Calculated properties

indium gallium oxide (amorphous, 1 In per 1 Ga), In atom (bonded to 5 O and 1 H; to 5 O without the defect; 2.14 Å from the defect) at an O vacancy holding one H (charge -1; as H on metal; the missing O was bonded to 3 In and 1 Ga; nearest metals Ga at 1.9 Å, In at 2.4 Å, In at 2.6 Å, In at 2.7 Å and In at 3.1 Å) by r2SCAN (remark: not checked against measurements; a learned potential made the glass; it may ionize in a larger cell; metals trap two of the electrons, and in HSE06 such forms are almost never as stable as charge +1; includes a lasting rearrangement of the glass; without the cell's charged background, about 0.2 eV higher per unit of positive charge; with the core hole its sign may differ) → In 1s XPS binding energy shift (initial-state approximation) referenced to the mean of all In sites in the defect-free film 0.43 eV, ΔE_B(In 1s, initial state) with respect to the same site in the defect-free cell 0.37 eV
bilayer of MoSiGeN4 (N-Ge-N-Mo-N-Si-N from the bottom) on WSi2N4 in AbBcBbA BaAcAaB stacking, sites lettered from the bottom, anions in capitals, strained to a common lattice by rev-vdW-DF2 (remark: not checked against measurements) → d_int (distance between the layers' facing atomic planes) 2.856 Å, electrostatic potential step Δφ across the slab (vacuum above minus below) 633.2 mV, interlayer shear mode frequency in the rigid-layer approximation 20.5 cm-1, interlayer breathing frequency ω_LB in the rigid-layer model 29.8 cm-1
HfSi2 [Cmcm], free-standing 0.97 nm thick (010) film, 6 atomic layers, both faces Si-terminated and cut 2.10 Å above the next Hf layer by RPBE on rescaled r2SCAN geometries (remark: not checked against measurements) → energy ΔE above the bulk crystal at T = 0 K with diamond-phase Si as the reservoir for atoms in excess of stoichiometry 0.360 eV per atom, excess energy normalized by nominal surface area (T = 0 K, extra atoms referred to diamond-phase Si) 1.70 J m-2
decomposition of chemisorbed or physisorbed Al(CH3)2Cl to surface-bound Al(CH3)2 and Cl on Al/Ru-terminated RuAl(110) by optB88-vdW//rev-vdW-DF2 (remark: this method puts whole depositions too far uphill) → reaction energy at infinite separation of the adsorbed species -0.02 eV